FeCo2Ni9 (P4/mmm)
functional: r²SCAN
calculated VBM–CBM gap: 0.00 eV

GeSeTe, sheet, +1% biaxial strain in its plane
functional: GGA-PBEsol
calculated VBM–CBM gap: 0.00 eV

BaPtGe (P213)
functional: GGA-PBEsol
calculated VBM–CBM gap: 0.00 eV

MgV5O12 (C2), +1% uniaxial strain along [100]
functional: HSE
calculated VBM–CBM gap: 1.26 eV

Sr3Nb2O8 (R-3m)
functional: HSE
calculated VBM–CBM gap: 5.84 eV

anti-ThCr2Si2-type Gd2BiO2, +2% biaxial strain in the (001) plane
functional: r²SCAN
calculated VBM–CBM gap: 0.00 eV

C30H10F6N2O4S2 (P21/c), at 4 GPa
functional: TASK
calculated VBM–CBM gap: 0.79 eV

Cs2AgAuS2 (P-6m2)
functional: HSE12
calculated VBM–CBM gap: 0.65 eV